With ωB97M-V/SMD//B3LYP-D4 with no outer waters, we obtain for [TiCl3(OH)(H2O)2]- (solvent: water) (octahedral coordination, spin doublet) an IAO-derived charge on the titanium atom of 1.16 e, an IAO atomic charge averaged over the Cl ligands of -0.67 e, an average intrinsic atomic orbital (IAO) charge per coordinated water molecule of 0.14 e, an OH ligand charge (IAO) of -0.43 e, a max q_IAO(H) of 0.428 e and a spin population ρs(Ti) of 0.97.